The reaction RuO4 → RuO3* + O* at a full inhibitor layer of butylphosphonic acid (bound by BuPO3H2 → PC4H10O3* + ½ H2; 5.6 per nm²), less one molecule per cell, on pristine TiN(100) (supercell area 1.78 nm², p$_{gas}$ = 10 Pa) was studied in transition-state theory on rev-vdW-DF2//r2SCAN+rVV10 (remark: not checked against measurements; a surface atom is drawn up, over an unknown barrier; from a constrained structure, not a true saddle; its electronic state is in doubt; with estimated vibrations), where its log10 of the rate constant of the reverse reaction in s⁻¹ at 250 °C equals 6.0 and its log10 of the reaction probability per impingement at T = 250 °C equals 0.0.

The reaction O-H* + SiH4 → O-SiH3* + H2 on amorphous Al$_2$O$_3$ with 7.2×10¹⁴ OH/cm² (supercell area 1.11 nm², p$_{gas}$ = 10 Pa) was studied in transition-state theory on rev-vdW-DF2//r2SCAN+rVV10 (remark: this method missed its lab check on sticking probabilities; a higher saddle may lie on the way; an unconfirmed saddle; an upper limit; from a constrained structure, not a true saddle; one patch of a glass that a learned potential made; other bonds change too; the slab has a lower form), where its log10 of the rate constant of the reverse reaction in s⁻¹ at 250 °C equals 1.3 and its log10 of the reaction probability per impingement at T = 250 °C equals -7.0.

The reaction MoCl5 → MoCl4* + Cl* at a full inhibitor layer of acetic acid (bound by AcOH → C2H3O2* + ½ H2; 7.6 per nm²) on clean Ru(0001) surface (supercell area 1.57 nm², p$_{gas}$ = 10 Pa) was studied in transition-state theory on optB88-vdW//r2SCAN+rVV10 (remark: not checked against measurements; a product has no bond to the surface, and might desorb; each molecule is taken to wait as the bound ion; the inhibitors move aside, over an unknown barrier; with estimated vibrations), where its log10 of the rate constant of the reverse reaction in s⁻¹ at 400 °C equals 5.6.

The reaction MoCl5 → MoCl4* + Cl* at a full inhibitor layer of benzotriazole (bound by benzotriazole → C6H5N3*; 2.0 per nm²) on clean W(110) surface (supercell area 1.48 nm², p$_{gas}$ = 10 Pa) was studied in transition-state theory on rev-vdW-DF2//r2SCAN+rVV10 (remark: not checked against measurements; an unconfirmed saddle; its electronic state is in doubt; the inhibitors move aside, over an unknown barrier; with estimated vibrations), where its log10 of the rate constant of the reverse reaction in s⁻¹ at 400 °C equals 9.9.

Within transition-state theory on rev-vdW-DF2//r2SCAN+rVV10, the reaction RuO4 → RuO4* (between the inhibitors) at a full inhibitor layer of benzenethiol (bound by PhSH → C6H5S* + ½ H2; 5.4 per nm²), less one molecule per cell, on clean Cu(111) surface (supercell area 1.48 nm², p$_{gas}$ = 10 Pa) (remark: not checked against measurements; from a constrained structure, not a true saddle; the inhibitors move aside, over an unknown barrier; the top may be a constrained point on the way into the layer; with estimated vibrations) is found to have a log10 of the rate constant of the reverse reaction in s⁻¹ at 250 °C of -6.1 and a log10 of the reaction probability per impingement at T = 250 °C of -7.1.

Within transition-state theory on rev-vdW-DF2//r2SCAN+rVV10, the reaction MoO2Cl2 → MoO2Cl* + Cl* at a full inhibitor layer of aniline (bound by aniline → aniline*; 1.8 per nm²) on clean Pt(111) surface (supercell area 1.67 nm², p$_{gas}$ = 10 Pa) (remark: not checked against measurements; an unconfirmed saddle; with estimated vibrations) is found to have a log10 of the rate constant of the reverse reaction in s⁻¹ at 400 °C of 10.5 and a log₁₀ of the forward reaction rate per surface site (s⁻¹) at 400 °C, back reaction ignored of 4.2.

Within transition-state theory on rev-vdW-DF2//r2SCAN+rVV10, the reaction Mo(CO)6 → Mo(CO)5* + CO* at a full inhibitor layer of benzotriazole (bound by benzotriazole → C6H5N3*; 2.0 per nm²) on clean Mo(110) surface (supercell area 1.54 nm², p$_{gas}$ = 10 Pa) (remark: not checked against measurements; a higher saddle may lie on the way; from a constrained structure, not a true saddle; the inhibitors move aside, over an unknown barrier; with estimated vibrations) is found to have a log10 of the rate constant of the reverse reaction in s⁻¹ at 250 °C of 4.8 and a log₁₀ of the forward reaction rate per surface site (s⁻¹) at 250 °C, back reaction ignored of 4.1.

Within transition-state theory on r2SCAN+rVV10, the reaction O-H* + MoOCl4 → O-MoOCl3* + HCl on amorphous Ta2O5 with 4.7 OH per nm² (1.27 nm² cell, gas at 10 Pa) (remark: this method missed its lab check on sticking probabilities; a lower path may exist; a proton moves first, over the path's highest saddle; one patch of a glass that a learned potential made; other bonds change too; the slab has a lower form) is found to have a log10 of the rate constant of the reverse reaction in s⁻¹ at 250 °C of 7.3 and a log10 of the reaction probability per impingement at T = 250 °C of 0.0.